{"compound": "tetragonal CuPt8", "space_group": "I4/mmm", "system": "neutral interstitial H, 27-atom cell, Pt-rich", "method": "PBEsol", "defect formation energy [eV]": 0.35}
{"compound": "rhombohedral Sc3Y5As8", "space_group": "R-3m", "system": "neutral vacancy on the As sublattice (next to 3 Sc and 3 Y), 32-atom cell, from the pure elements", "method": "r2SCAN", "defect formation energy [eV]": 3.60}
{"compound": "tetragonal SnGa2ZnN4", "space_group": "I-4", "system": "neutral Sn antisite on the Ga site (site 1 of 2), 40-atom cell, from the pure elements", "method": "HSE06", "remark": "doubtful: it includes the strain energy of another functional's geometry", "defect formation energy [eV]": 2.83}
{"compound": "Ta2PdSe6", "space_group": "C2/m", "system": "neutral Ta vacancy, 27-atom cell, from the pure elements", "method": "r2SCAN+rVV10", "defect formation energy [eV]": 5.58}
{"compound": "tetragonal Ga6NiCa", "space_group": "P4/mmm", "system": "neutral vacancy on the Ga sublattice (9-fold site), 32-atom cell, from the pure elements", "method": "HSE06", "remark": "doubtful: it includes the strain energy of another functional's geometry", "defect formation energy [eV]": 1.20}
{"compound": "Zr2TaWC4", "space_group": "P2/m", "system": "neutral C vacancy (next to 1 Ta, 2 W and 3 Zr), 32-atom cell, from the pure elements", "method": "r2SCAN", "defect formation energy [eV]": 0.42}
{"compound": "CdZn5SeTe5", "space_group": "P3m1", "system": "neutral F interstitial, 36-atom cell, from the pure elements", "method": "SevenNet-0 (machine-learned potential)", "defect formation energy [eV]": -2.26}
{"compound": "monoclinic Zr8C3N2", "space_group": "C2/m", "system": "neutral interstitial O, 26-atom cell, from the pure elements", "method": "GAM", "remark": "doubtful: it includes the strain energy of another functional's geometry", "defect formation energy [eV]": -4.51}
{"compound": "tetragonal ZnHg6CdSe8", "space_group": "P-42m", "system": "neutral Hg antisite on the Se site (next to 3 Hg and 1 Zn), 32-atom cell, from the pure elements", "method": "HSE06", "remark": "doubtful: it includes the strain energy of another functional's geometry", "defect formation energy [eV]": 2.21}
{"compound": "trigonal In3CuRh2La3", "space_group": "P31m", "system": "neutral In antisite on the La site, 27-atom cell, from the pure elements", "method": "PET-OMat-S (machine-learned potential)", "defect formation energy [eV]": 1.56}
{"compound": "MnSnIn4S8", "space_group": "R3m", "system": "neutral In vacancy (6-fold site), 28-atom cell, from the pure elements", "method": "HSE06", "remark": "not the ground state; doubtful: it includes the strain energy of another functional's geometry", "defect formation energy [eV]": 0.35}
{"compound": "Au2Cu", "space_group": "P-62m", "system": "neutral Cu vacancy (site 2 of 2), 27-atom cell, Au-rich", "method": "r2SCAN", "defect formation energy [eV]": 0.34}
{"compound": "hexagonal ZrHf3Mg3", "space_group": "P6_3/m", "system": "neutral vacancy on the Zr sublattice, 28-atom cell, from the pure elements", "method": "HSE06", "remark": "doubtful: it includes the strain energy of another functional's geometry", "defect formation energy [eV]": 2.80}
{"compound": "tetragonal Al3GaZn4La2", "space_group": "P-4m2", "system": "neutral vacancy on the La sublattice, 30-atom cell, from the pure elements", "method": "PBEsol", "defect formation energy [eV]": 4.44}
{"compound": "tetragonal Al8CuPt2Ru", "space_group": "P422", "system": "neutral vacancy on the Pt sublattice (next to 8 Al and 2 Cu), 24-atom cell, from the pure elements", "method": "PBEsol", "defect formation energy [eV]": 2.71}
{"compound": "WMoRh2", "space_group": "Pmm2", "system": "neutral Rh-on-Mo antisite, 32-atom cell, from the pure elements", "method": "PBEsol", "defect formation energy [eV]": -0.29}